DFT results

crystal  symmetry  system  functional  remark  formation energy E_f [eV]
Hf3GeO8  P2/m  neutral H interstitial, 24-atom cell, from the pure elements  DFT-r2SCAN  -  1.58
Cu2Ni7  P-62m, hexagonal  neutral nickel-on-copper antisite (NiCu), Cu-rich limit, 27-atom supercell  DFT-PBEsol  -  -0.17
Au4Ga3La2Sb  P-4m2, tetragonal  neutral gallium-on-lanthanum antisite (GaLa), 30 atoms per supercell, pure elements as reference  r2SCAN+SOC  doubtful: it includes the strain energy of another functional's geometry  4.00
C2NbV2  R-3m, rhombohedral  neutral vacant carbon site (Va_C), 35 atoms per supercell, pure elements as reference  DFT-r2SCAN  -  1.65
AgAl2Sc2  P4/mbm, tetragonal  neutral vacant silver site (VAg), 30 atoms per supercell, pure elements as reference  PET-OMat-S (machine-learned potential)  -  1.76
CuGaO4Pd  Imma, orthorhombic  neutral copper-on-palladium antisite (CuPd), 28 atoms per supercell, pure elements as reference  SevenNet-0+D3(BJ) (machine-learned potential)  -  -0.40
TaNbW6  P4/mmm  neutral W vacancy (site 1 of 3), 32-atom cell, from the pure elements  DFT-r2SCAN  -  5.66
tetragonal YOCl  P4/nmm  neutral Cl vacancy, 24-atom cell, from the pure elements  r2SCAN+rVV10  doubtful: it includes the strain energy of another functional's geometry  4.72
ordered ZnS0.5Se0.5  Pmc2_1, orthorhombic  neutral vacant selenium site (VSe) (site 2 of 2), 32 atoms per supercell, pure elements as reference  rev-vdW-DF2  doubtful: it includes the strain energy of another functional's geometry  2.92
GePd5Sn  P4/mmm, tetragonal  neutral vacant palladium site (VPd) (11-fold site), 28 atoms per supercell, pure elements as reference  DFT-r2SCAN  -  1.42
Ir2Rh  P4/mmm, tetragonal  neutral vacant rhodium site (VRh), Ir-rich limit, 54-atom supercell  DFT-r2SCAN  -  2.09
Eu2Sn2O7 (europium stannate)  Fd-3m, cubic  neutral vacant europium site (VEu), 44 atoms per supercell, pure elements as reference  DFT-r2SCAN  -  12.54
Cu11YZn  P-1, triclinic  neutral vacant copper site (VCu) (next to 10 Cu), 26 atoms per supercell, pure elements as reference  DFT-PBEsol  -  1.19
ScAg8  I4/mmm  neutral Ag vacancy (next to 11 Ag and 1 Sc), 27-atom cell, Ag-rich  OFR2  doubtful: it includes the strain energy of another functional's geometry  0.88
AuCuIn4  P4/mmm, tetragonal  neutral gold-on-copper antisite (AuCu), 24 atoms per supercell, pure elements as reference  PET-OMAD-S (machine-learned potential)  -  -0.65
Fe14GeMn  Cmmm, orthorhombic  neutral vacant iron site (VFe) (site 6 of 6), 32 atoms per supercell, pure elements as reference  DFT-r2SCAN  -  1.73